DFT results

DFT (PBEsol) predicts that orthorhombic AlIn2N2P (Imm2, No. 44) has a bulk modulus of 117 GPa.